{"formula": "gaseous SbCl3(PH3)", "case": "name: trichloro(phosphine)antimony", "xc": "ωB97X-D3(BJ)", "largest Cl-Sb-P angle [degrees]": 165}